r2SCAN+rVV10 predicts that a free-standing (001) film of 6 cation layers cut from α-PbO2-type (Pbcn) TiO2 (indexed on a 4.5 × 5.5 × 4.9 Å cell, 2×1 cell, with 3 H2O taken up on each face per 50 Å² cell) (remark: not checked against measurements) has an average nearest-neighbour bond length in cation plane 1 counted inwards from the surface (mean of upper and lower faces) of 1.925 Å, an average nearest-neighbour bond length in cation plane 2 counted inwards from the surface (mean of upper and lower faces) of 1.938 Å and an average nearest-neighbour bond length in cation plane 3 counted inwards from the surface (mean of upper and lower faces) of 1.940 Å.
r2SCAN+rVV10 gives the 10-cation-layer free-standing (0001) slab of hexagonal wurtzite GaN (P63mc) (2×2, +1 N³⁻ on the positive face and −1 N³⁻ on the negative face, per 35 Å² cell) (remark: not checked against measurements) an average bond distance in metal layer 1 counting from the positively polarised surface of 1.966 Å, an average bond distance in metal layer 2 counting from the positively polarised surface of 1.953 Å, an average bond distance in metal layer 3 counting from the positively polarised surface of 1.948 Å, an average bond distance in metal layer 4 counting from the positively polarised surface of 1.947 Å, an average bond distance in metal layer 5 counting from the positively polarised surface of 1.947 Å and an average bond distance in metal layer 6 counting from the positively polarised surface of 1.947 Å.
r2SCAN+rVV10 gives a freestanding polar orthorhombic (Pmn2_1) HfO2 (010) slab with 6 cation layers (1 adsorbed H2O per face per 26 Å² surface unit cell, indices based on a 3.4 × 5.1 × 3.8 Å unit cell) (remark: not checked against measurements) an average nearest-neighbour bond length in cation plane 1 counted inwards from the surface (mean of upper and lower faces) of 2.133 Å, an average nearest-neighbour bond length in cation plane 2 counted inwards from the surface (mean of upper and lower faces) of 2.118 Å and an average nearest-neighbour bond length in cation plane 3 counted inwards from the surface (mean of upper and lower faces) of 2.127 Å.
r2SCAN+rVV10 gives a freestanding (100)-oriented film of rocksalt ZnO (Fm-3m, 8 cation layers thick) (2×2 surface unit cell, area 36 Å², H2O adsorbed on both sides, 2 on each) (remark: not checked against measurements) an average nearest-neighbour bond length in cation plane 1 counted inwards from the surface (mean of upper and lower faces) of 2.067 Å, an average nearest-neighbour bond length in cation plane 2 counted inwards from the surface (mean of upper and lower faces) of 2.134 Å, an average nearest-neighbour bond length in cation plane 3 counted inwards from the surface (mean of upper and lower faces) of 2.128 Å and an average nearest-neighbour bond length in cation plane 4 counted inwards from the surface (mean of upper and lower faces) of 2.129 Å.